With ωB97X-D3(BJ), we obtain for the protolysis reaction RhCl3(g) + CH3C(O)OH(g) → Rh(CH3C(O)O)Cl2(g) + HCl(g) (remark: a ground state's spin is unsure) a length of the first reactant's rhodium–chlorine bond undergoing reaction of 2.16 angstrom, a Rh-Cl Mayer BO (reacting bond, reactant 1) of 1.09 and a Hirshfeld stockholder charge of the first reactant's rhodium atom of 0.47 e.